Calculated properties

C15H12N6OPbS2 [P-1] by r2SCAN+rVV10 → splitting of the top two valence bands 0.02 eV
SeTeTi [P2_1/m] by r2SCAN+rVV10 → average interband contribution to Im(ε) in the 800–2500 nm range 22
francium sodium chloride Fr4NaCl5 [R-3m] by r2SCAN+rVV10 → electron effective mass for density of states calculations 0.36 m₀, effective density of states for electrons at T = 300 K 5.5e+18 cm^-3, energy separation to the next conduction band 0.29 eV, mh* 25 m₀, m*_DOS,h 23 m₀, effective density of states for holes at T = 300 K 2.8e+21 cm^-3
Sc2Ta4Sn3C3 [C2/c] by r2SCAN → average Bader volume of Sc 10.2 Å3, average Bader volume of Ta 14.6 Å3, average Bader volume of Sn 25.4 Å3, average Bader volume of C 12.9 Å3